First-principles data

Formula  Space group  Case  Functional  Remark  Result
Pb<sub>7</sub>Se<sub>8</sub>Sn  P-1  Va<sub>Pb</sub><sup>0</sup> (site 3 of 4), 32-atom host supercell, chemical potentials taken from the elemental phases  AM05  doubtful: it includes the strain energy of another functional's geometry  ΔE<sub>f</sub> 1.84 eV
VTa4NbC6  P3m1  neutral Ta vacancy (site 1 of 4), 48-atom cell  PBEsol  -  density of states N(E) averaged over approximately E<sub>F</sub> ± 0.4 eV 0.342 states/eV per atom
ordered Hf<sub>0.5</sub>Zr<sub>0.5</sub>Fe<sub>2</sub>  F-43m  Mn<sub>Fe</sub>, 1/16 substitution  PBEsol  -  density of states N(E) averaged over approximately E<sub>F</sub> ± 0.4 eV 0.922 states/eV per atom; spin polarization near the Fermi level -8.02 %; net spin magnetization integrated over the cell 23.68 μB; max. atomic spin moment m<sub>s</sub> 1.766 μB
V2CSn MAX phase  P63/mmc  (11-20) surface, 7.7 Å film  PBEsol  -  density of states N(E) averaged over approximately E<sub>F</sub> ± 0.2 eV 0.908 states/eV per atom
Al<sub>5</sub>S<sub>8</sub>Zn  F-43m  P<sub>S</sub> (next to 3 Al and 1 Zn), 1/32 substitution  PET-MAD-S 1.6 (machine-learned potential)  -  substitution energy 0.39 eV
Sc<sub>2</sub>YZn  P4mm  Zn<sub>Sc</sub><sup>0</sup> (13-fold site), periodic cell with 32 atoms  r²SCAN  -  average outward movement of the atoms coordinating the defect site -0.028 angstrom; maximum displacement of a host atom from its unrelaxed position 0.184 angstrom
O<sub>5</sub>Sr<sub>2</sub>Y<sub>2</sub>  C2/m  -  r²SCAN  -  density 4.967 g/cm3; mean nearest-neighbor separation 2.298 angstrom; b 4.197 angstrom; cell length c 6.972 angstrom; lattice parameter β (conventional cell) 125.1 deg; avg. distance from Sr to its 7 NNs 2.631 angstrom
AlMo<sub>4</sub>Nb<sub>2</sub>Ti  R-3m  Re<sub>Mo</sub> (14-fold site), 1/16 substitution  PBEsol  -  unit-cell edge length a 4.471 angstrom; cell length c 21.75 angstrom; mean dopant-site bond length (CN = 14) 2.905 angstrom; relative variation of the volume per atom -0.265 %
Y8C2Bi3Sb  Amm2  -  PBEsol  -  cell volume per atom 25.6 A^3/atom
CdMg<sub>2</sub>O<sub>8</sub>Zn<sub>5</sub>  Pm  -  SevenNet-l3i5 (machine-learned potential)  -  formation energy per atom -1.66 eV/atom
P<sub>4</sub>SY<sub>5</sub>  I4/m  (100) facet, 8.8 Å slab  LDA  -  density of states N(E) averaged over approximately E<sub>F</sub> ± 0.2 eV 0.254 states/eV per atom
TiRh6Al5  Cmmm  -  PET-MAD-S 1.6 (machine-learned potential)  -  B<sub>0</sub> 181 GPa
Ge<sub>2</sub>Ni<sub>3</sub>SiTi<sub>3</sub>  P-62m  (10-10) facet, 5.3 Å slab  BEEF-vdW  doubtful: it includes the strain energy of another functional's geometry  surface energy γ 2.22 J/m^2
AlGaSe2  Cm  -  rVV10  doubtful: it relaxed to a cell whose proportions differ from the given one's by over 8%  directionally averaged hole effective mass (harmonic mean) 0.245 m0; Hill-averaged shear modulus G<sub>H</sub> 16.70 GPa; Young's modulus E in the Hill approximation 42.43 GPa; highest zone-center phonon frequency of the computed cell 375.4 1/cm; energy of mixing ΔE<sub>mix</sub> (reference states: GaSe and AlSe, both in space group R-3m) -19.62 meV atom⁻¹; Poisson's ratio from the Hill-averaged bulk and shear moduli 0.270
Ga<sub>2</sub>NTa<sub>4</sub>  Pbam  (100) facet, 10.8 Å slab  HSE06  -  density of states N(E) averaged over approximately E<sub>F</sub> ± 0.2 eV 0.407 states/eV per atom
CdVO3  Pnma  (100) surface, 21.4 Å film  HSE06  -  E<sub>vac</sub> − E<sub>VBM</sub> 5.14 eV